{"formula": "Ba2NCl", "sg": "R-3m", "xc": "hybrid DFT (HSE06)", "net moment [μB/atom]": 0.00}
{"formula": "Rh4AgZn5", "sg": "P4/m", "xc": "DFT (r2SCAN)", "net moment [μB/atom]": 0.00}
{"formula": "La2MnGeO6", "sg": "Pn-3", "xc": "r2SCAN+U", "net moment [μB/atom]": 0.00}
{"formula": "Mn2VCl6", "sg": "R-3", "xc": "DFT-PBE", "net moment [μB/atom]": 0.78}
{"formula": "LaPdCd2", "sg": "Cmcm", "xc": "DFT (r2SCAN)", "net moment [μB/atom]": 0.00}
{"formula": "Li6CuFe2O10", "sg": "P-1", "xc": "r2SCAN+U", "remark": "the magnetic order is undecided", "net moment [μB/atom]": 0.37}
{"formula": "Th3Ni2PtP4", "sg": "I-42d", "xc": "DFT (r2SCAN)", "net moment [μB/atom]": 0.00}
{"formula": "HoRh3B", "sg": "Pm-3m", "xc": "DFT-PBE", "remark": "4f moments left out", "net moment [μB/atom]": 0.00}
{"formula": "CrRhF6", "sg": "R-3", "xc": "DFT-PBE", "net moment [μB/atom]": 0.38}
{"formula": "NaGaSiS4", "sg": "I-4", "xc": "HSEsol", "net moment [μB/atom]": 0.00}
{"formula": "LiFeSi2O6", "sg": "C2/c", "xc": "DFT (r2SCAN)", "net moment [μB/atom]": 0.00}
{"formula": "KCu4(PO4)3", "sg": "P-1", "xc": "DFT (r2SCAN)", "net moment [μB/atom]": 0.00}
{"formula": "SiPH6I", "sg": "Pmn21", "xc": "r2SCAN+D4", "net moment [μB/atom]": 0.00}
{"formula": "Na2TcI6", "sg": "R-3", "xc": "r2SCAN+rVV10", "net moment [μB/atom]": 0.00}
{"formula": "AgZnMo2F16", "sg": "I4/m", "xc": "r2SCAN+U", "net moment [μB/atom]": 0.05}
{"formula": "MgTiNi2Sb2", "sg": "P-4m2", "xc": "DFT-PBE", "net moment [μB/atom]": 0.00}